We ran LAK on r2SCAN geometries on an O atom (bonded to 1 In and 2 Ga; 3.76 Å from the defect) at interstitial H (charge +1; as a hydroxyl; nearest metals Ga at 2.4 Å, Zn at 2.6 Å, Ga at 2.7 Å, Ga at 3.3 Å and In at 3.4 Å) in amorphous oxide with a metal composition of In:Ga:Zn = 1:2:1 (remark: such values missed their lab check; a learned potential made the glass) and found that its quadrupole coupling C_Q of ¹⁷O is 5.56 MHz.
When an O atom (of a hydroxyl; neighbours Ga at 1.90 Å (which has 3 O), Ga at 1.97 Å (5 O); H at 0.968 Å; 0.97 Å from the defect) at interstitial H (charge -1; as a hydroxyl; nearest metals Ga at 2.4 Å, Ga at 2.5 Å, Zn at 2.8 Å, Ga at 2.9 Å and Ga at 3.0 Å) in a-GaZnO (Ga:Zn = 5:1) is calculated with HSE06 on r2SCAN geometries (remark: such values missed their lab check; a learned potential made the glass; metals trap two of the electrons; includes a lasting rearrangement of the glass), the quadrupole coupling C_Q of ¹⁷O is -6.57 MHz and the field-gradient asymmetry η is 0.79.
We ran r2SCAN with semicore states on an O atom (bonded to 3 In and 1 Ga at 1.92 to 2.63 Å) in amorphous oxide with a metal composition of In:Ga:Zn = 2:3:1 (pristine structure from quench run 4) (remark: such values missed their lab check; a learned potential made the glass) and found that its quadrupole coupling C_Q of ¹⁷O is 2.49 MHz.
When an O atom (neighbours Ga at 1.82 Å (which has 4 O), Ga at 1.93 Å (5 O), Zn at 2.01 Å (4 O); 1.91 Å from the defect) at an O vacancy (charge +2; the missing O was bonded to 2 Ga and 1 Zn; nearest metals Zn at 2.1 Å, Ga at 2.1 Å, Ga at 2.5 Å, Ga at 3.1 Å and Ga at 3.7 Å) in amorphous Ga-Zn oxide (Ga:Zn = 1:1) is calculated with HSE06 on r2SCAN geometries (remark: such values missed their lab check; a learned potential made the glass; includes a lasting rearrangement of the glass), the quadrupole coupling C_Q of ¹⁷O is 5.82 MHz and the field-gradient asymmetry η is 0.85.
When an O atom (bonded to 2 In and 1 Ga; 2.78 Å from the defect) at an O vacancy (charge +2; the missing O was bonded to 3 In and 1 Ga; nearest metals Ga at 2.3 Å, In at 2.3 Å, In at 2.4 Å, In at 2.7 Å and Ga at 2.9 Å) in a-InGaO (In:Ga = 1:2) is calculated with r2SCAN (remark: such values missed their lab check; a learned potential made the glass), the quadrupole coupling C_Q of ¹⁷O is 6.39 MHz and the field-gradient asymmetry η is 0.84.
When an O atom (bonded to 2 In and 2 Zn; 2.89 Å from the defect) at an O vacancy holding one H (charge -1; as H on metal; the missing O was bonded to 2 In and 2 Zn; nearest metals Zn at 1.9 Å, In at 2.1 Å, In at 2.3 Å, Zn at 2.7 Å and Zn at 3.2 Å) in a-InZnO (In:Zn = 1:2) is calculated with HSE06 on r2SCAN geometries (remark: such values missed their lab check; a learned potential made the glass; it may ionize in a larger cell; metals trap two of the electrons, and in HSE06 such forms are almost never as stable as charge +1), the quadrupole coupling C_Q of ¹⁷O is -1.22 MHz.
We ran r2SCAN on an O atom (bonded to 2 Ga and 1 Zn; 2.93 Å from the defect) at interstitial H (charge +1; as a hydroxyl; nearest metals Ga at 2.3 Å, Zn at 2.6 Å, Zn at 2.6 Å, Ga at 3.1 Å and Zn at 3.1 Å) in a-GaZnO (Ga:Zn = 2:1) (remark: such values missed their lab check; a learned potential made the glass) and found that its quadrupole coupling C_Q of ¹⁷O is 6.46 MHz and its field-gradient asymmetry η is 0.24.
When an O atom (bonded to 1 In, 1 Ga and 1 Zn at 1.86 to 2.11 Å) in amorphous oxide with a metal composition of In:Ga:Zn = 3:2:1 (pristine structure from quench run 3) is calculated with LAK on r2SCAN geometries (remark: such values missed their lab check; a learned potential made the glass), the quadrupole coupling C_Q of ¹⁷O is 6.40 MHz.
When an O atom (bonded to 4 In; 3.26 Å from the defect) at an O vacancy holding two H (charge 0; as two H on metals; the missing O was bonded to 4 In; nearest metals In at 2.2 Å, In at 2.2 Å, In at 2.3 Å, In at 2.4 Å and Ga at 3.7 Å) in a-InGaO (In:Ga = 2:1) is calculated with HSE06 on r2SCAN geometries (remark: such values missed their lab check; a learned potential made the glass), the quadrupole coupling C_Q of ¹⁷O is 2.29 MHz.
When an O atom (bonded to 3 In and 1 Ga at 1.98 to 2.47 Å) in amorphous oxide with a metal composition of In:Ga:Zn = 3:1:1 (pristine structure from quench run 7) is calculated with LAK on r2SCAN geometries (remark: such values missed their lab check; a learned potential made the glass; the sign means little, as η is near 1), the quadrupole coupling C_Q of ¹⁷O is 1.96 MHz.
We ran LAK on r2SCAN geometries on an O atom (bonded to 4 Zn; to 5 Zn without the defect; 1.67 Å from the defect) at an O vacancy (charge +2; the missing O was bonded to 1 In and 3 Zn; nearest metals Zn at 2.0 Å, Zn at 2.0 Å, In at 2.4 Å, Zn at 2.5 Å and Zn at 2.9 Å) in amorphous oxide with a metal composition of In:Ga:Zn = 1:3:6 (remark: such values missed their lab check; a learned potential made the glass) and found that its quadrupole coupling C_Q of ¹⁷O is -2.51 MHz.
We ran LAK on r2SCAN geometries on an O atom (bonded to 2 In and 2 Zn; 2.65 Å from the defect) at an O vacancy holding one H (charge +1; as H on metal; the missing O was bonded to 1 In and 3 Zn; nearest metals Zn at 1.7 Å, Zn at 2.2 Å, In at 2.2 Å, Zn at 2.5 Å and Zn at 3.2 Å) in amorphous In-Zn oxide (In:Zn = 1:3) (remark: such values missed their lab check; a learned potential made the glass) and found that its quadrupole coupling C_Q of ¹⁷O is 1.44 MHz.
We ran LAK on r2SCAN geometries on an O atom (bonded to 3 In and 1 Zn; 3.85 Å from the defect) at an O vacancy with one H 4.6 Å away (charge +1; as H on metal; the missing O was bonded to 1 In and 3 Zn; the metals nearest to the vacant site are Zn at 1.9 Å, Zn at 2.3 Å, In at 2.6 Å, Zn at 2.9 Å and Ga at 3.2 Å) in a-InGaZnO4 model prepared by cooling at 270 K/ps (remark: such values missed their lab check; a learned potential made the glass; includes a lasting rearrangement of the glass) and found that its quadrupole coupling C_Q of ¹⁷O is 1.42 MHz.
When an O atom (bonded to 3 Ga at 1.83 to 1.87 Å) in a-InGaO (In:Ga = 1:5) (pristine structure from quench run 8) is calculated with LAK on r2SCAN geometries (remark: such values missed their lab check; a learned potential made the glass), the quadrupole coupling C_Q of ¹⁷O is 5.21 MHz.
We ran LAK on r2SCAN geometries on an O atom (bonded to 3 In at 2.02 to 2.12 Å) in amorphous In-Zn oxide (In:Zn = 5:1) (defect-free, quenched sample 7) (remark: such values missed their lab check; a learned potential made the glass) and found that its quadrupole coupling C_Q of ¹⁷O is 4.11 MHz.
When an O atom (bonded to 1 In, 1 Ga and 1 Zn at 1.81 to 2.01 Å) in amorphous oxide with a metal composition of In:Ga:Zn = 1:4:1 (pristine structure from quench run 3) is calculated with LAK on r2SCAN geometries (remark: such values missed their lab check; a learned potential made the glass), the quadrupole coupling C_Q of ¹⁷O is 4.79 MHz.